Calculated properties

formula	symmetry	method	calculated band gap [eV]
MnN₂O₂	P3̄m1	r²SCAN+rVV10	2.09